Calculated properties

| Crystal | Symmetry | System | Method | Remark | Result |
|---|---|---|---|---|---|
| NaNbS2 | #187 | - | DFT (PBEsol) | - | E_f -1.31 eV/atom |
| Sr2TaO4 | #139 | - | DFT (PBEsol) | without LO-TO splitting | highest optical phonon frequency at Γ 649 1/cm |
| U2Nb | #139 | - | DFT (PBEsol) | without LO-TO splitting | highest optical phonon frequency at Γ 156 1/cm |
| Mg2Hg3Te5 | I-4m2 | +0.8% biaxial strain in the (001) plane | hybrid DFT (HSE06) | - | a 4.664 angstrom; c 32.06 angstrom; calculated density 6.136 g cm⁻³; average nearest-neighbor distance 2.819 angstrom; d_min(Te–first shell) 2.802 angstrom; distance from tellurium to the furthest atom in its first coordination sphere 2.851 angstrom |
| CdMg4O5 | I4/mmm | - | RPA@r2SCAN | - | E_f -2.62 eV/atom |
| Ca4Sn2S3O5 | #6 | -0.5% (001) biaxial strain | LAK | - | calculated bandgap energy 1.52 eV |
| TiNbAs | #129 | - | AM05 | - | DOS near E_F (about ±0.2 eV) 0.704 states/eV per atom |
| Li3VO4 (lithium orthovanadate) | #217 | - | DFT (PBEsol) | - | Voigt-Reuss-Hill Poisson ratio ν_VRH 0.210; polycrystalline longitudinal elastic wave velocity v_l 7.485 km s⁻¹; isotropic aggregate V_S 4.534 km s⁻¹; elastic-constant Debye temperature T_D 736.7 K |
| Pd5AuBi4 | #71 | - | PET-OMat-S (machine-learned potential) | - | average volume per atom 21.9 A^3/atom |
| Sc2InS | R-3m | - | hybrid DFT (HSE06) | - | C13 62.80 GPa; C33 143.1 GPa; C44 61.16 GPa; Voigt-Reuss-Hill Poisson ratio ν_VRH 0.251; polycrystalline longitudinal elastic wave velocity v_l 5.583 km s⁻¹; isotropic aggregate V_S 3.220 km s⁻¹ |
| Ta2VS2Se4 | #156 | - | mBEEF | doubtful: the cells may be in different spin or electronic states, so their differences needn't come from the stated change | total magnetic moment per atom 0.12 μ_B/atom |
| PdO2F | #20 | - | DFT (r2SCAN) | - | E_f -0.57 eV/atom |